Simulation summary

formula & system & functional & Wiberg bond order from Sc to the ligand's phosphoryl O & minimum Sc–water Wiberg bond order & Sc–H₂O Wiberg bond order (highest value) \\
\hline
aqueous [Sc(H2PO4)(H2O)5]²⁺ ion & octahedral, singlet, ligand bound by 1 phosphoryl O, protonated at phosphoryl O ×2; ligand, in any protonation state: phosphate & ωB97M-V/SMD//B3LYP-D4 with no outer waters & 0.61 & 0.36 & 0.39 \\